Computed values

When the removal of one surface atom as GaF3(g) on F-substituted GaN(0001) (5.7 NH2 replaced per nm², top Ga initially 75% NH2-capped and 25% NH3-capped) (1.05 nm² surface cell) is calculated with rev-vdW-DF2//r2SCAN+rVV10 (remark: not checked against measurements; an upper bound; the polar slab has an unscreened field), the removal energy (at the easiest site found, with any ligands taken from the surface) is 7.55 eV. We ran a collision-limit estimate on ωB97M-V//PBE0-D3(BJ) on the gas-phase reaction La(triaz)3 → La(triaz)2 + triaz (triaz: 1,3-diisopropyltriazenido) (remark: not checked against measurements; the functionals disagree widely) and found that its log10 of an upper bound on the high-pressure rate constant in s⁻¹ (200 °C) is -29.8, its log10 of an upper bound on the high-pressure rate constant in s⁻¹ (300 °C) is -20.8 and its log10 of an upper bound on the high-pressure rate constant in s⁻¹ (400 °C) is -14.4. When ferroelectric orthorhombic (Pca2_1) HfO2(111) sandwiched between short-circuited V-terminated VN(111) electrodes (6-cation-layer single-domain film, rock-salt VN electrodes strained to match it, atomically abrupt interfaces, polarization relative to the cubic fluorite phase, layers counted from the interface at the tail of the polarization vector) is calculated with r2SCAN+rVV10 (remark: not checked against measurements; the electrode is strained by up to 7.3%; an electrode reconstructed), the density of states at the Fermi level in cation plane 1 is 0.090 per eV per cation, the density of states at the Fermi level in cation plane 2 is 0.0044 per eV per cation, the density of states at the Fermi level in cation plane 3 is 0.00029 per eV per cation, the density of states at the Fermi level in cation plane 4 is 0.00017 per eV per cation, the density of states at the Fermi level in cation plane 5 is 0.0040 per eV per cation and the density of states at the Fermi level in cation plane 6 is 0.072 per eV per cation. When an In atom (bonded to 6 O at 2.11 to 2.46 Å) in amorphous oxide with a metal composition of In:Ga:Zn = 2:1:1 (quenched structure 6, no defects) is calculated with r2SCAN with semicore states (remark: such values missed their lab check, which had only other elements; a learned potential made the glass), the quadrupole coupling C_Q of ¹¹⁵In is 242 MHz. We ran r2SCAN ΔSCF on r2SCAN+rVV10 geometries on a C atom (in C12H34N4Zr; bonded to 3 H and C; 1.3 Å above the adsorbate-free surface's top heavy atom; one of 3 alike) of reacted Zr(NEtMe)4 (turned into C12H34N4Zr (with H2 from the slab, on O)) on amorphous SiO2 with 4.1 OH groups/nm² (0.69 nm⁻² coverage) (remark: not checked against measurements; one small patch, and a learned potential made the glass; the surface is metastable, as it has a lower form; other products may be lower) and found that its core-level C 1s binding-energy shift (relative to C bonded to 3 H and C in gaseous Zr(NEtMe)4) is 0.53 eV, its initial-state part of the C 1s shift (relative to C bonded to 3 H and C in gaseous Zr(NEtMe)4) is 1.08 eV and its final-state (screening) part of the C 1s shift (relative to C bonded to 3 H and C in gaseous Zr(NEtMe)4) is -0.55 eV. When K incorporated on the Si sublattice in ordered Ge0.25Si0.75 (space group P-4m2, No. 115) (ordered alloy, Wyckoff 2g, site coordination 2 Si + 2 Ge, d_avg = 2.38 Å) is calculated with HSE06 hybrid DFT (remark: may be too deep; this method missed its lab check on levels), the zero phonon line (electron capture at charge +1) is 0.73 eV. We ran HSE06 hybrid DFT on polar orthorhombic (Pca21) Hf0.75Zr0.25O2 with La on 6.25% of the cation sites and compensating vacancies on 1.56% of the O sites (stress-free, one quasi-random Hf23Zr7La2O63 cell, single domain, axis 1 the long one and 3 along the polarization as counted from fluorite) (remark: not checked against measurements) and found that its elastic constant C11 is 335 GPa, its elastic constant C22 is 379 GPa, its elastic constant C33 is 381 GPa, its elastic constant C23 is 125 GPa, its elastic constant C13 is 100 GPa and its elastic constant C12 is 129 GPa. When P on O's site in ZrO2 (space group P42/nmc) is calculated with r2SCAN with HSE06 band edges (remark: this method missed its lab check), the highest stable charge is 7 e and the lowest stable charge is -1 e. When the reaction in water in which H2O2 oxidizes the Si–C bond of SiF3-CH3 (a molecular model of an organosilicate low-k material) (with 3 extra water molecules treated explicitly, 1 mol L⁻¹ etchant, oxidation via a multistep mechanism) is calculated with DLPNO-CCSD(T)/CBS//B3LYP-D4 plus ωB97M-V/SMD solvation (remark: this method missed its lab check; in ωB97M-V/SMD it lies below a neighboring minimum, so is no barrier from that side), the Gibbs energy of the first transition state relative to the separated reactants (Si-O forms and H transfer, 25 °C) is 62.1 kJ/mol. We ran HSE06 on r2SCAN+rVV10 geometries on an AbA BaB AcA-stacked MoSe2/MoSe2/WSe2 heterotrilayer (bottom layer first) (stacking sequence read from the bottom up, capital letters denote anions, lattice-matched by strain) (remark: not checked against measurements) and found that its share of the conduction band minimum on layer 2 from the bottom is 53 % and its share of the conduction band minimum on layer 3 from the bottom is 6 %. We ran DFT-LDA on a 4-monolayer-thick WSe2 nanosheet in an AbA-BcB-AbA-BaB arrangement (bottom-up stacking notation, uppercase anions) (remark: not checked against measurements) and found that its mean electrostatic potential at layer 2's atoms minus layer 1's (from the bottom) is -49.3 mV, its mean electrostatic potential at layer 3's atoms minus layer 2's (from the bottom) is 61.5 mV and its mean electrostatic potential at layer 4's atoms minus layer 3's (from the bottom) is -12.2 mV. We ran r2SCAN meta-GGA on the N_O defect in a-Ga-Zn-O (Ga/Zn = 5/1) (at an O site with original Ga–O bond lengths of 1.87, 1.93 and 1.95 Å) (remark: a learned potential made the glass; not checked against measurements, and a related check on crystals missed; the RPA puts such levels lower in energy; one site in one model) and found that its transition level below conduction band (+1/-1) is 1.16 eV. When La2B3Cl (space group P-6m2) (r2SCAN structure) is calculated with DFT (PBEsol), the ballistic conductance per area (across the (0001) plane) is 0.204 ×10¹⁵ S/m², the ballistic conductance per area (across the (10-10) plane) is 0.167 ×10¹⁵ S/m², the ballistic conductance per area (across the (11-20) plane) is 0.167 ×10¹⁵ S/m² and the ballistic conductance per area (across the (10-11) plane) is 0.193 ×10¹⁵ S/m². When one Ag atom on free-standing graphene with a 21.8° tilt boundary of pentagons and heptagons is calculated with rev-vdW-DF2 on r2SCAN+rVV10 geometries (remark: the same calculation in r2SCAN+rVV10 missed its lab check), the binding energy (at its deepest site, against the free atom, positive if bound) is 0.28 eV, the energy relative to the free atom (at the transition state for passing through) is 7.16 eV, the energy relative to an adatom on the pristine sheet (at its deepest site) is -0.11 eV and the energy relative to an adatom on the pristine sheet (at the transition state for passing through) is 7.32 eV. We ran r2SCAN-D4/SMD//B3LYP-D4 on the aqueous cleavage of the Si-O bond of Si(CH3)2(OH)-OSiH3 (a cluster model of a low-k organosilicate) by H3PO4 (3 further explicit waters, etchant at 1 mol/L, an alternative to the lowest path found, associative path) (remark: this method missed its lab check) and found that its Gibbs energy barrier at 25 °C (largest rise from the reactants or any minimum reached first) is 104.3 kJ/mol. When an ordered monolayer of the amine C6H7N (R-NH2 → RNH2*, R = phenyl) on clean copper (111) surface is calculated with rev-vdW-DF2 (remark: this kind of calculation missed its lab check; at one density or more, not every molecule is bonded to the surface), the packing density with the lowest energy per molecule (out of 3.64, 4.55 and 5.21) is 3.64 molecules/nm². When V_O defect in amorphous In-Ga-Zn oxide, In/Ga/Zn = 4/2/3 (sample #1, 168 atoms) is calculated with DD-PBE0 (remark: a learned potential made the glass; not checked against measurements), the long-range migration barrier from the deepest site (charge +2) is 1.70 eV. We ran RPBE on a 2-atom Au cluster on Ru(0001), with a full layer of H in fcc hollows (lowest-energy structure found, unreacted with the surface) (remark: the same calculation in r2SCAN+rVV10 missed its lab check; rests on an intact structure that is metastable against reacting with the surface) and found that its binding energy per atom against isolated adatoms (positive if bound) is 0.32 eV, its energy to detach one atom as an isolated adatom is 0.64 eV, its energy per atom relative to the bulk metal is 0.86 eV and its binding energy per atom against free atoms (positive if bound) is 1.59 eV. When gaseous SiH3CH3 (10 Pa mixed with 100 Pa of N2) is calculated with unimolecular rate theory on PBE0-D3(BJ) (remark: the same calculation in ωB97M-V missed its lab check on main-group rates), the log10 of the total one-step unimolecular decomposition rate in s⁻¹ (100 °C) is -20.2, the log10 of the total one-step unimolecular decomposition rate in s⁻¹ (200 °C) is -12.9, the log10 of the total one-step unimolecular decomposition rate in s⁻¹ (300 °C) is -8.2, the log10 of the total one-step unimolecular decomposition rate in s⁻¹ (400 °C) is -4.9 and the temperature at which the total one-step unimolecular decomposition rate reaches 0.01 s⁻¹ is 520 °C. We ran ωB97M-V//ωB97X-D3(BJ) on gaseous MnF2 (name: manganese difluoride) and found that its Mn 3d share of the orbital emptied by vertical ionization is 51 %, its Mn 4s share of the orbital emptied by vertical ionization is 27 %, its F 2p share of the orbital emptied by vertical ionization is 20 % and its root-mean-square radius of the orbital emptied by vertical ionization is 1.3 Å. When a surface Ti atom (bonded to 5 N, and to Ru of the adsorbate; 0.1 Å above the adsorbate-free surface's top heavy atom) beside the adsorbed product of the step Ru(dmbd)(CO)3 → Ru(dmbd)(CO)2* + CO* (dmbd = 2,3-dimethylbutadiene) on bare TiN(100) (coverage 0.86 per nm²) is calculated with r2SCAN on r2SCAN+rVV10 geometries (remark: the product may have lower forms), the Bader charge of Ti (ground state) is 1.84 e and the Bader charge of Ti (with the core hole, counting its charge) is 1.46 e. We ran scalar-relativistic Hartree-Fock on a neutral Na atom interacting with a neutral Zn atom in vacuum (lowest-energy electronic solution found, vs. two non-interacting atoms) (remark: not checked against measurements) and found that its interaction energy (2.8 Å apart) is 0.298 eV. When the reaction O-[C3H9Si]* + HfCl4 → O-HfCl3* + [C3H9Si]Cl at a full inhibitor layer of (dimethylamino)trimethylsilane (bound by SiMe3(NMe2) + H* → SiC3H9* + C2H7N; 2.5 per nm²) on amorphous HfO2 with 6.7 OH/nm² (1.19 nm² supercell) is calculated with r2SCAN+rVV10 (remark: one patch of a glass that a learned potential made), the Bader charge of the reacting O atom at the transition state is -1.34 e, the Bader charge of the reacting Si atom at the transition state is 2.83 e, the Bader charge of the reacting Hf atom at the transition state is 2.58 e and the Bader charge of the reacting Cl atom at the transition state is -0.69 e. When scission of SiCH3* into CH3* and Si* on an Si-terminated NiSi2(111) surface is calculated with optB88-vdW//rev-vdW-DF2 (remark: not checked against measurements), the reaction energy (each species adsorbed separately) is -0.52 eV. We ran HSE06 on r2SCAN+rVV10 geometries on the ilmenite modification of NaNbO3 (no external stress) (remark: not checked against measurements; the ilmenite-type cell's phonons weren't tested) and found that its energy relative to the perovskite phase is -50.2 meV per formula unit. When the CH3NH* → CH3* + NH* reaction on silicon-terminated IrSi(011) (axes b < a < c) is calculated with harmonic transition-state theory on rev-vdW-DF2 (remark: this method missed its lab check on barriers), the log10 of the forward rate constant in s⁻¹ (200 °C) is -14.7, the log10 of the forward rate constant in s⁻¹ (300 °C) is -9.8, the log10 of the forward rate constant in s⁻¹ (400 °C) is -6.4 and the log10 of the backward rate constant in s⁻¹ (300 °C, per site at unit coverages) is -7.1. When a wurtzite-type Al0.67Sc0.33N(0001) capacitor with Rh-terminated RhAl(001) electrodes at zero bias (film thickness: 8 cation planes, alloy order: zigzag minority-cation chains, electrodes: CsCl-type RhAl strained to the film, interfaces: abrupt, single domain) is calculated with r2SCAN+rVV10 (remark: the same calculation in HSE06 missed its lab check; the electrode is strained by up to 5.3%), the electron barrier (interface that the polarization points away from) is 1.86 eV, the electron barrier (interface that the polarization points toward) is 0.92 eV, the hole barrier (interface that the polarization points away from) is 1.19 eV and the hole barrier (interface that the polarization points toward) is 2.13 eV. We ran ωB97M-V//ωB97X-D3(BJ) on gaseous VCl3(NCO) (name: trichloro(isocyanato)vanadium) and found that its V 3d share of the orbital emptied by vertical ionization is 68 %, its Cl 3p share of the orbital emptied by vertical ionization is 22 % and its root-mean-square radius of the orbital emptied by vertical ionization is 1.4 Å. We ran DFT-LDA on P42/nmc-phase HfO2 whose cation sites are 12.5% La and whose O sites are 3.12% vacant, the vacancies compensating the dopant (lattice-matched to the polar phase's (001) plane under -2% biaxial strain, own minimum-energy orientation, cation disorder from a single Hf28La4O62 SQS) (remark: not checked against measurements; the tetragonal cell is distorted, and is tetragonal only on average) and found that its mean optical permittivity is 5.13. When the Be–H complex (Be_Si–H_i) in 4H-CSi (4H polytype, charge -1, nearly C3v symmetry, local vibrational mode: the 2nd highest of 4, mostly of atoms other than the defect's H and Be, in a phonon gap) is calculated with r2SCAN meta-GGA (remark: its lab check passed, but had no case like this), the harmonic wavenumber is 715 cm-1. When the gas-phase reaction HfCpCl3 + Si(OOH)(OSiH3)3 → Hf(OOSi(OSiH3)3)Cl3 + CpH (second reactant: a molecular model of a hydroperoxide; surface modeled: silica) is calculated with transition-state theory with Eckart tunneling on PW6B95-D3(BJ)//ωB97X-D3(BJ) (remark: not checked against measurements; another of the model's groups binds in the highest saddle, which may lie too low; part of the path wasn't followed, so the barrier may be higher), the log10 of the rate constant in cm³ molecule⁻¹ s⁻¹ (100 °C, high-pressure limit) is -24.4, the log10 of the rate constant in cm³ molecule⁻¹ s⁻¹ (200 °C, high-pressure limit) is -23.1, the log10 of the rate constant in cm³ molecule⁻¹ s⁻¹ (300 °C, high-pressure limit) is -22.2 and the log10 of the rate constant in cm³ molecule⁻¹ s⁻¹ (400 °C, high-pressure limit) is -21.5. When the reaction O-SiH2(NEt2)* + H2O → O-SiH2(OH)* + HNEt2 (co-reactant's ligand exchange; following O-H* + SiH2(NEt2)2 → O-SiH2(NEt2)* + HNEt2; the grafted Si is bonded to one O of the surface) on amorphous InGaZnO4 with 6.9 OH/nm² (1.16 nm² surface cell) is calculated with HSE06-D3(BJ)//r2SCAN+rVV10 (remark: r2SCAN+rVV10 missed its lab check on barriers; a lower path may exist; one patch of a glass that a learned potential made), the activation barrier (from the adsorbed state) is 0.87 eV, the transition-state energy (relative to the separated reactants) is 0.07 eV, the reverse barrier (from the adsorbed products) is 1.06 eV and the overall barrier (largest rise from any state to a later one, desorption included) is 0.87 eV.